Q: What does HSE06 give for the Mg_Cd defect in monoclinic Na2CdGe2S6 (space group Cc, no. 9) (substituted fraction x = 1/4)?
A: The calculated widest gap near the Fermi level is 3.540 eV and the calculated gap between filled and empty levels is 3.540 eV.

Task: estimate the r²SCAN result for MgHf2Pt4Zn (space group R-3m).
Answer: volume 17 Å³/atom

Task: estimate the PBEsol result for the (001) surface of NbPt8 (space group I4/mmm) (7.8 Å film).
Answer: work function 5.4 eV

Q: What does PET-OMat-S (machine-learned potential) give for orthorhombic Ti5Pd6Al (space group Immm, no. 71)?
A: The bulk modulus is 145 GPa.

Task: estimate the r2SCAN+D3(BJ)-ATM result for monoclinic Sn5Ge7 (space group Cm, no. 8).
Answer: density of states within about 0.4 eV of the Fermi level 0.062 states/eV per atom

Task: estimate the MACE-MPA-0 (machine-learned potential) result for monoclinic Ga8PAs6Sb (space group Cm, no. 8).
Answer: bulk modulus 62 GPa

Q: What does optB86b-vdW give for tetragonal MgTaIr2 (space group P4/mmm, no. 123)?
A: The density of states within about 0.2 eV of the Fermi level is 0.582 states/eV per atom and the mean Fermi velocity is 5.599 10⁵ m/s.

Q: What does SCAN+rVV10 give for the Ta_Ga defect (4-fold site) in monoclinic gallium oxide (substituted fraction x = 1/16) (remark: doubtful: the moment doesn't fit the electron count, so bands are partly filled on this k-mesh)?
A: The net spin moment of the cell is 0.889 μB and the largest spin moment on one atom is 0.657 μB.

Q: What does HSE06 give for the V_O^× defect (next to 2 Ge and 1 Sn) in monoclinic SnGe2SiO8 (space group P2/m, no. 10) (periodic cell with 48 atoms)?
A: The calculated widest gap near the Fermi level is 3.697 eV and the calculated gap between filled and empty levels is 3.697 eV.

Task: estimate the HSE06 result for a neutral As-on-P antisite (site 4 of 7) in Ga8P7As (space group P1) (32-atom cell).
Answer: calculated widest gap near the Fermi level 2.146 eV and calculated gap between filled and empty levels 2.146 eV

Task: estimate the PBEsol result for the Ga_Al defect in orthorhombic In2AlBP4 (space group Amm2, no. 38) (substituted fraction x = 1/4).
Answer: calculated widest gap near the Fermi level 0.269 eV and calculated gap between filled and empty levels 0.269 eV

Task: estimate the r²SCAN result for cubic RuRhAl2 (space group Fm-3m, no. 225).
Answer: lattice constant a 5.952 Å

Q: What does PBEsol give for triclinic La8CuSn2 (space group P-1, no. 2)?
A: The density of states within about 0.4 eV of the Fermi level is 1.192 states/eV per atom, the shear modulus (Hill average) is 11.88 GPa, the Young's modulus (Hill average) is 32.48 GPa, the Poisson's ratio (Hill average) is 0.367, the longitudinal speed of sound in a polycrystal is 2.821 km/s and the transverse speed of sound in a polycrystal is 1.294 km/s.

Q: What does r²SCAN give for the Bi_Sc defect (site 2 of 2) in monoclinic Sc6SiSe3S2 (space group C2/m, no. 12) (substituted fraction x = 1/18)?
A: The density of states within about 0.4 eV of the Fermi level is 0.435 states/eV per atom.

Task: estimate the HSE06 result for wurtzite lithium bromide.
Answer: calculated band gap 6.0 eV
In the lab, LiBr (NaCl structure, Fm-3m) shows a band gap of 7.6 eV.

Task: estimate the LDA result for the Cl_Br defect (2-fold site) in rhombohedral KBr3 (potassium tribromide) (space group R-3m, no. 166) (substituted fraction x = 1/24).
Answer: substitution energy 0.2 eV

Q: What does r²SCAN give for the (100) facet of tetragonal Zr2Sb (space group I4/mmm, no. 139) (d_slab = 10.2 Å)?
A: The surface energy is 1.6 J/m2.

Task: estimate the r²SCAN result for the V_Cd^× defect in trigonal CdZn5SeTe5 (space group P3m1, no. 156) (pure-element reservoirs, 48-atom supercell).
Answer: formation energy 3.1 eV

Q: What does r2SCAN+SOC give for cubic HfPdCuGa (space group F-43m, no. 216)?
A: The density of states within about 0.4 eV of the Fermi level is 0.351 states/eV per atom.

Q: What does r2SCAN+D3(BJ) give for tetragonal V8N (space group P42/mnm, no. 136)?
A: The volume is 12 Å³/atom.

Task: estimate the MACE-MPA-0 (machine-learned potential) result for the Si_Sb defect in triclinic Al5NAs3Sb (space group P1, no. 1) (substituted fraction x = 1/4).
Answer: substitution energy 0.6 eV

Task: estimate the HSE06 result for hexagonal SrCd6Zn4 (space group P-6m2, no. 187).
Answer: volume 22 Å³/atom

Task: estimate the SevenNet-l3i5 (machine-learned potential) result for the V_Hf^× defect (next to 6 N) in rhombohedral Hf3Ti2C2N3 (space group R-3m, no. 166) (pure-element reservoirs, 40-atom supercell).
Answer: formation energy 2.8 eV

Q: What does HLE17 give for the (11-20) surface of Cs4BeP2 (space group R-3m) (12.0 Å film)?
A: The electron affinity is 1.6 eV.

Task: estimate the PBEsol result for the Sn_As defect in thortveitite-type calcium pyroarsenate (substituted fraction x = 1/6).
Answer: net spin moment of the cell 1 μB and largest spin moment on one atom 0.387 μB

Task: estimate the PBEsol result for the Cd_Cu defect in rhombohedral CuInGe2O6 (space group R3, no. 146) (substituted fraction x = 1/4).
Answer: density of states within about 0.4 eV of the Fermi level 0.090 states/eV per atom

Q: What does r2SCAN+D3(BJ)-ATM give for orthorhombic NaZn7O8 (space group Fmm2, no. 42) (dopants close together) (remark: doubtful)?
A: The interaction energy of the pair (negative for attraction) is 0.211 eV.

Task: estimate the r²SCAN result for monoclinic Fe2P2O7 (ferrous pyrophosphate) (space group C2/m, no. 12) (remark: doubtful: the run may have ended in a false, metastable or unconverged electronic or spin state).
Answer: calculated widest gap near the Fermi level 1.264 eV and calculated gap between filled and empty levels 0.394 eV

Q: What does revTPSS give for the (010) facet of orthorhombic HfSiC2 (space group Pmc21, no. 26) (d_slab = 12.4 Å)?
A: The ionization potential is 3.6 eV.

Task: estimate the r2SCAN+rVV10 result for the Zn_In defect in cubic La6In2C (space group Fm-3m, no. 225) (substituted fraction x = 1/8).
Answer: density of states within about 0.4 eV of the Fermi level 0.940 states/eV per atom

Task: estimate the PBEsol result for the (010) facet of monoclinic Rb2MgZn2Se4 (space group C2/m, no. 12) (d_slab = 4.0 Å).
Answer: electron affinity 2.8 eV

Q: What does HSE06 give for the (100) facet of tetragonal InAl4PSb4 (space group I-4, no. 82) (d_slab = 19.2 Å)?
A: The calculated band gap is 1.1 eV.